{"formula": "initially adsorbate-free Mo(100) slab with S added at an areal density of 2.5 nm⁻²", "case": "recoil ejection of Mo from the surface, Mo kicked along the outward surface normal with 7.046 eV, bonded by 9 Mo-Mo and 1 Mo-S bonds, 0.98 Å beneath the topmost atom, 0.79 nm² supercell, T = 0 K, single trajectory", "xc": "r2SCAN molecular dynamics", "rise of the Mo (at 162.98 fs) [Å]": 3.52, "rise of the Mo (at 209.69 fs) [Å]": 4.04, "rise of the Mo (at 260.65 fs) [Å]": 4.52}